Simulation summary

Formula  Space group  System  Theory  Result
B3N2P  P3m1, No. 156  -  DFT (PBE)  E_form -0.46 eV/atom
PtNiZn2  Pmmm  (110) surface, 8.6 Å film  DFT (PBEsol)  surface energy σ 1.60 J/m2
ordered Sn0.5Ge0.3Si0.2  Cm, No. 8  point defect In_Sn (next to 4 Sn), substituted fraction x = 1/15  MACE-MPA-0 (machine-learned potential)  energy of substitution 0.18 eV
(110)-oriented Mo2Co2Ni surface  I4/mmm, No. 139  7.4 Å thick film  DFT-LDA  net spin moment 0.43 μ_B/atom